Computed values

[MACE-MPA-0 (machine-learned potential)] Pt₂TiSSe₅ in P3m1, neutral vacancy on the platinum sublattice (V_Pt) (next to 6 Se), 36-atom cell, chemical potentials of the pure elements (remark: doubtful: it includes the strain energy of another functional's geometry): ΔEf = 2.85 eV
[r2SCAN+SOC] TiHfN in P3m1, (11-20) face, 6.2 Å thick layer (remark: doubtful: it includes the strain energy of another functional's geometry): surface formation energy = 2.43 J/m^2
[DFT-HSE06] Mn₄CrNb₅ in P4/mmm: theoretical band gap Eg = 0.00 eV
[DFT-r2SCAN] In3Al2P5 in Cm, (010) surface, 8.1 Å film: ionization potential = 5.70 eV
[DFT-HSE06] SnIrHf, (110) thin film, slab thickness of about 9 Å (remark: doubtful: this k-mesh is coarse for a metal): electron work function = 3.99 eV
[DFT-r2SCAN] AlB2-type YB₂ in P6/mmm, (10-11) face, 15.9 Å thick layer: ⟨dNN⟩ = 2.119 angstrom, z_max − z_min of the slab's atomic positions = 13.98 angstrom, shortest interatomic distance d_min = 1.802 angstrom
[r2SCAN+D3(BJ)-ATM] Y₂GeCl₂, bromine-for-chlorine substitution (Br_Cl) in a sheet, site fraction 1/14: theoretical largest energy gap near the Fermi level = 0.395 eV, theoretical E_LUMO − E_HOMO = 0.395 eV
[DFT-HSE06] WAg in Cmme, (001) surface, 9.3 Å film (remark: doubtful: it includes the strain energy of another functional's geometry): surface formation energy = 1.01 J/m^2